Simulation summary

4H-SiC(0001), with one H on each top Si atom, reaction Si-H* + Hf(OtBu)4 → Si-Hf(OtBu)3* + tBuOH (Hf(OtBu)4 = tetrakis(tert-butoxo)hafnium), 1.56 nm² cell, gas at 10 Pa
functional: transition-state theory on HSE06-D3(BJ)//r²SCAN+rVV10
remark: r2SCAN+rVV10 missed its lab check on sticking probabilities; from a constrained structure, not a true saddle; on the hexagonally stacked one of this polytype's two terraces; with estimated vibrations
lg(r$_{net}$ / s⁻¹) per site, competing pathways excluded, T = 150 °C: -22.6
lg(r$_{net}$ / s⁻¹) per site, competing pathways excluded, T = 250 °C: -19.5
lg(r$_{net}$ / s⁻¹) per site, competing pathways excluded, T = 350 °C: -17.4
lg(r$_{net}$ / s⁻¹) per site, competing pathways excluded, T = 450 °C: -15.8

bare W(110), reaction HfCp(NMe2)3 → Hf(C5H5)(NMe2)2* + NMe2* (HfCp(NMe2)3 = (cyclopentadienyl)tris(dimethylamido)hafnium) at a full inhibitor layer of ethanethiol (bound by EtSH → C2H5S* + ½ H2; 6.1 per nm²), 1.48 nm² cell, gas at 10 Pa
functional: transition-state theory on optB88-vdW//r²SCAN+rVV10
remark: not checked against measurements; from a constrained structure, not a true saddle; with estimated vibrations
log10 of the forward rate constant from the adsorbed state (s⁻¹) at 250 °C: -47.5

TiN(111) covered by a complete O layer continuing the N sublattice, with H on one third of the O atoms, (benzene)(1,3-cyclohexadiene)ruthenium adsorbed, 0.93 nm² supercell
functional: transition-state theory on r²SCAN+rVV10
remark: not checked against measurements
activation energy for molecular desorption from the Arrhenius equation at 250 °C: 0.84 eV
base-10 logarithm of the Arrhenius A factor for non-dissociative desorption in s⁻¹ at 250 °C: 17.5
decadic logarithm of the molecular desorption rate constant in s⁻¹ at 150 °C: 7.5
decadic logarithm of the molecular desorption rate constant in s⁻¹ at 250 °C: 9.4
decadic logarithm of the molecular desorption rate constant in s⁻¹ at 350 °C: 10.7
decadic logarithm of the molecular desorption rate constant in s⁻¹ at 450 °C: 11.6

amorphous TiO$_{2}$ with 4.1 OH per nm² plus the O-MoOCl$_{3}$* groups left by O-H* + MoOCl$_{4}$ → O-MoOCl$_{3}$* + HCl, H2 adsorbed, 1.46 nm² supercell
functional: ωB97M-V//r²SCAN+rVV10
remark: not checked against measurements; one patch of a glass that a learned potential made
non-dissociative adsorption energy (negative if bound): -0.08 eV

amorphous Al$_{2}$O$_{3}$ with no terminating surface groups, bis(ethylbenzene)molybdenum adsorbed, 1.11 nm² supercell
functional: r²SCAN+rVV10
remark: crowded by its periodic images; includes a rearrangement of the surface; one patch of a glass that a learned potential made
non-dissociative adsorption energy (negative if bound): -1.73 eV

hydroxylated rutile SnO$_{2}$(110) (4.7 terminal and 4.7 bridging OH per nm²), HfCl4 adsorbed, 1.29 nm² supercell
functional: HSE06-D3(BJ)//r²SCAN+rVV10
remark: not checked against measurements; sensitive to the slab's thickness
non-dissociative adsorption energy (negative if bound): -2.13 eV

a-HfO$_{2}$ (6.7 OH/nm²), reaction O-H* + HfCl4 → O-HfCl3* + HCl at a full inhibitor layer of isopropanol (bound by iPrOH + OH* → C3H7O* + H2O; 5.0 per nm²), 1.19 nm² supercell
functional: rev-vdW-DF2//r²SCAN+rVV10
remark: not checked against measurements; from a constrained structure, not a true saddle; one patch of a glass that a learned potential made
E$_{TS}$ relative to the separated reactants: 2.04 eV
activation barrier from the adsorbed state: 2.44 eV
inhibitor-induced shift in transition-state energy (inhibited minus uninhibited surface, each at its best site): 3.35 eV

amorphous SiO2 with 4.1 OH per nm², MoO2Cl2 adsorbed on a full inhibitor layer of phenylphosphonic acid (bound by PhPO3H2 + OH* → PC6H6O3* + H2O; 3.4 per nm²), 1.45 nm² cell
functional: optB88-vdW//r²SCAN+rVV10
remark: not checked against measurements; one patch of a glass that a learned potential made; the slab has a lower form
non-dissociative adsorption energy (negative if bound): -1.16 eV

bare Ru(0001) surface, bis(N,N'-diisopropylacetamidinato)cobalt adsorbed, 1.57 nm² supercell
functional: RPBE//r²SCAN+rVV10
remark: not checked against measurements; the adsorbed molecule has a nearly broken bond
non-dissociative adsorption energy (negative if bound): 1.52 eV

amorphous Ta$_{2}$O$_{5}$ with 4.7 OH per nm² plus the O-MoOF$_{3}$* groups left by O-H* + MoOF$_{4}$ → O-MoOF$_{3}$* + HF, H2 adsorbed, 1.27 nm² supercell
functional: transition-state theory on optB88-vdW//r²SCAN+rVV10
remark: not checked against measurements; one patch of a glass that a learned potential made; the precursor's own reaction is doubtful; the slab has a lower form
activation energy for molecular desorption from the Arrhenius equation at 250 °C: 0.01 eV
decadic logarithm of the molecular desorption rate constant in s⁻¹ at 150 °C: 12.0
decadic logarithm of the molecular desorption rate constant in s⁻¹ at 250 °C: 12.1
decadic logarithm of the molecular desorption rate constant in s⁻¹ at 350 °C: 12.1
decadic logarithm of the molecular desorption rate constant in s⁻¹ at 450 °C: 12.0

bare Mo(110) surface, MoF6 adsorbed on a full inhibitor layer of (dimethylamino)trimethylsilane (bound by SiMe3(NMe2) → SiC5H14N* + ½ H2; 2.0 per nm²), less one molecule per cell,, surface cell area 1.54 nm², p = 10 Pa
functional: transition-state theory on r²SCAN+rVV10
remark: not checked against measurements; with estimated vibrations
lg θ$_{eq}$ for molecular adsorption at 400 °C, with no reactions considered: 0.0

bare Ir(111) surface, reaction Hf(NMe2)4 → Hf(NMe2)3* + NMe2* (Hf(NMe2)4 = tetrakis(dimethylamido)hafnium), surface cell area 1.02 nm², p = 10 Pa
functional: transition-state theory on optB88-vdW//r²SCAN+rVV10
remark: r2SCAN+rVV10 missed its lab check on sticking probabilities; crowded by its periodic images; the saddle may be that of another motion; with estimated vibrations
log10 of the forward rate constant from the adsorbed state (s⁻¹) at 250 °C: 6.4

bare TiC(100) surface, reaction Ru(tmm)(CO)3 → Ru(tmm)(CO)2* + CO* (Ru(tmm)(CO)3 = tricarbonyl(trimethylenemethane)ruthenium) at a full inhibitor layer of butanethiol (bound by BuSH → C4H9S* + H*; 2.5 per nm²), 1.21 nm² supercell
functional: r²SCAN+rVV10
remark: an unconfirmed saddle
transition-state Ru–C distance (reacting atoms): 3.05 Å
transition-state C–Ti distance (reacting atoms): 2.68 Å

amorphous Si$_{3}$N$_{4}$ surface with 4.3 NH$_{2}$ nm⁻² and 4.3 NH nm⁻², tricarbonyl(trimethylenemethane)ruthenium adsorbed on a full inhibitor layer of octylphosphonic acid (bound by OctPO3H2 + NH2* → PC8H18O3* + NH3; 4.3 per nm²), less one molecule per cell,, 1.16 nm² supercell
functional: ωB97M-V//r²SCAN+rVV10
remark: not checked against measurements; energies may be too low, as the slab itself rearranged; one patch of a glass that a learned potential made; the reference layer relaxed to a lower form; the slab has a lower form
non-dissociative adsorption energy (negative if bound): -0.78 eV

bare Cu(111) surface, reaction HfCp2Me2 → HfC11H13* + CH3* (HfCp2Me2 = bis(cyclopentadienyl)dimethylhafnium) at a full inhibitor layer of aniline (bound by aniline → C6H6N* + ½ H2; 5.4 per nm²), 1.48 nm² supercell
functional: optB88-vdW//r²SCAN+rVV10
remark: not checked against measurements; a surface atom is drawn up, over an unknown barrier; the top may be a constrained point on the way into the layer
E$_{TS}$ relative to the separated reactants: 3.47 eV
inhibitor-induced shift in transition-state energy (inhibited minus uninhibited surface, each at its best site): 3.51 eV

bare Co(0001) surface, reaction Hf(NMe2)4 → C8H23HfN4* + H* (by C-H scission; Hf(NMe2)4 = tetrakis(dimethylamido)hafnium) at a full inhibitor layer of butylphosphonic acid (bound by BuPO3H2 → PC4H10O3* + ½ H2; 5.4 per nm²), surface cell area 1.47 nm², p = 10 Pa
functional: transition-state theory on optB88-vdW//r²SCAN+rVV10
remark: not checked against measurements; a surface atom is drawn up, over an unknown barrier; from a constrained structure, not a true saddle; the final products' energy is unknown; with estimated vibrations
lg(r$_{net}$ / s⁻¹) per site, competing pathways excluded, T = 150 °C: -76.2
lg(r$_{net}$ / s⁻¹) per site, competing pathways excluded, T = 250 °C: -62.7
lg(r$_{net}$ / s⁻¹) per site, competing pathways excluded, T = 350 °C: -53.5

bare NiAl(110) surface, reaction Hf(NMe2)4 → C8H23HfN4* + H* (by C-H scission; Hf(NMe2)4 = tetrakis(dimethylamido)hafnium) at a full inhibitor layer of butanethiol (bound by BuSH → C4H9S* + ½ H2; 6.5 per nm²), less one molecule per cell,, surface cell area 0.92 nm², p = 10 Pa
functional: transition-state theory on optB88-vdW//r²SCAN+rVV10
remark: not checked against measurements; a lower path may exist; a surface atom is drawn up, over an unknown barrier; from a constrained structure, not a true saddle; the final products' energy is unknown; the reference layer relaxed to a lower form; with estimated vibrations
lg(r$_{net}$ / s⁻¹) per site, competing pathways excluded, T = 150 °C: -46.4
lg(r$_{net}$ / s⁻¹) per site, competing pathways excluded, T = 250 °C: -38.9
lg(r$_{net}$ / s⁻¹) per site, competing pathways excluded, T = 350 °C: -33.7

Si$_{0.5}$Ge$_{0.5}$(100)(2×1) at 1 ML H coverage (one H on each dimer atom), reaction Si3H8 → SiH(SiH3)2* + H* (opening one of the surface's Si-Ge bonds), 1.22 nm² supercell
functional: rev-vdW-DF2//r²SCAN+rVV10
remark: not checked against measurements; one random arrangement of the alloy
reaction energy to the adsorbed products, relative to the separated reactants: -0.43 eV

bare c-TaN(100) (distorted), reaction Ru(EtCp)(dmpd) → C14H19Ru* + H* (by C-H scission, on the surface's metal atoms; Ru(EtCp)(dmpd) = (2,4-dimethylpentadienyl)(ethylcyclopentadienyl)ruthenium), 1.54 nm² supercell
functional: r²SCAN+rVV10
remark: not checked against measurements; its electronic state is in doubt; other bonds change too; the ideal slab's distortion is peculiar to this cell
reaction energy to the adsorbed products, relative to the separated reactants: -2.80 eV

Si(100)-(2×1), with one H on each dimer atom, carrying the product of Mo(PhEt)2 → Mo(PhEt)* + PhEt (with further changes of bonds), reaction MoH2(PhEt)* + H2 → MoH3(PhEt·H)*, 1.18 nm² cell
functional: ωB97M-V//r²SCAN+rVV10
remark: not checked against measurements; a lower path may exist; the precursor's own reaction is doubtful
activation barrier from the adsorbed state: 1.73 eV
E$_{TS}$ relative to the separated reactants: 1.61 eV

hydroxylated m-ZrO$_{2}$($\bar{1}$11) with 4.5 bridging OH/nm², reaction O-H* + Ru(C6H6)(chd) → O-Ru(C6H6)(chd·H)* (Ru(C6H6)(chd) = (benzene)(1,3-cyclohexadiene)ruthenium), surface cell area 1.33 nm², p = 10 Pa
functional: transition-state theory on r²SCAN+rVV10
remark: this method missed its lab check on sticking probabilities; a lower path may exist; the saddle may be that of another motion; with estimated vibrations
Arrhenius parameter E$_{a}$ for the rate constant from the adsorbed state at 250 °C: 1.16 eV
log₁₀ of the Arrhenius prefactor for the surface reaction starting from the adsorbed state, in s⁻¹, at 250 °C: 12.1
log10 of the forward rate constant from the adsorbed state (s⁻¹) at 250 °C: 0.9
log10 of the backward rate constant (s⁻¹) at 250 °C: 10.5
log10 of the site-normalised forward rate (s⁻¹) at 250 °C, reverse step neglected: -4.6

bare Rh(111), reaction Ru(EtCp)2 → Ru(EtCp)* + EtCp* (Ru(EtCp)2 = bis(ethylcyclopentadienyl)ruthenium) at a full inhibitor layer of (dimethylamino)trimethylsilane (bound by SiMe3(NMe2) → SiC5H14N* + ½ H2; 2.0 per nm²), less one molecule per cell,, 0.99 nm² cell, gas at 10 Pa
functional: transition-state theory on rev-vdW-DF2//r²SCAN+rVV10
remark: not checked against measurements; crowded by its periodic images; from a constrained structure, not a true saddle; its electronic state is in doubt; r2SCAN+rVV10's magnetism here may be an artefact; with estimated vibrations
log10 of the forward rate constant from the adsorbed state (s⁻¹) at 250 °C: 3.0